{"formula": "Ru₂Ni₃Al₃Si₂", "sg": "Amm2", "xc": "hybrid DFT (HSE06)", "theoretical bandgap energy [eV]": 0.00}